First-principles data

transition-state theory on rev-vdW-DF2//r²SCAN+rVV10 run on amorphous SiO₂ with 4.1×10¹⁴ OH/cm², bis(ethylcyclopentadienyl)ruthenium adsorbed on a full inhibitor layer of (diethylamino)trimethylsilane (bound by SiMe3(NEt2) + H* → SiC3H9* + C4H11N; 2.8 per nm²), A = 1.45 nm², P = 10 Pa (remark: not checked against measurements; one patch of a glass that a learned potential made; the slab has a lower form; with estimated vibrations) finished: base-10 logarithm of the equilibrium fractional coverage of the intact adsorbate at 250 °C, without reactions = -10.1